Simulation summary

crystal, symmetry, functional, result
triclinic C20H10O18Sm2, P-1, r2SCAN+rVV10, O 2p orbital occupancy per atom 4.7; barycentre of the filled part of the O 2p band referenced to the valence band edge Ev -3.46 eV
trigonal SrMg2FeH8, P-3m1, r²SCAN, average Bader volume of Sr 18.5 Å3; average Bader volume of Mg 5.4 Å3; average Bader volume of Fe 11.4 Å3; average Bader volume of H 9.0 Å3
triclinic C7H9BrClNO4, P-1, r2SCAN+rVV10, electron effective mass 4.90 m0
rhombohedral BaNi6Al12, R-3m, r²SCAN, CIE L* 81; a* coordinate in CIELAB color space 1; b* value 3; CIELAB chroma C* 3